First-principles data

gas-phase reaction Ta(nPr)Cl4 → TaHCl4 + propene by ωB97M-V//PBE0-D3(BJ) (remark: not checked against measurements; the saddle lies below the separated products) => enthalpy of activation at 298 K (one step) 86.9 kJ/mol, one-step Gibbs energy of the transition state relative to the reactants at 298 K and 1 bar 89 kJ/mol, one-step Gibbs energy of the transition state relative to the reactants at 500 K and 1 bar 90 kJ/mol, one-step Gibbs energy of the transition state relative to the reactants at 700 K and 1 bar 89 kJ/mol
a-SiC:H with 42 at.% H (modeled as Si<sub>40</sub>C<sub>44</sub>H<sub>60</sub>), reaction Si-CH3 + HF → Si-F + CH4 of one molecule with one Si-CH3 bond, search over bonds of this kind, lowest result by PBE0-D3(BJ) on r²SCAN+rVV10 geometries (remark: the same calculation in r2SCAN+rVV10 missed its lab check on reaction energies; the glass is a bond-switching model) => reaction energy E<sub>rxn</sub> (w.r.t. the isolated molecule and bare glass, by-product outgassed, negative if downhill) -1.68 eV